With DFT-HSE06, we obtain for Cl on Te's site in alpha-As2Te3 (C2/m) (on the 4i site with 3 As neighbours at a mean 2.80 Å) (remark: this charge state isn't settled) a distance between Cl and its nearest neighbor As in the +1 charge state of 2.54 angstrom and an off-center displacement of Cl (charge state +1) of 0.26 angstrom.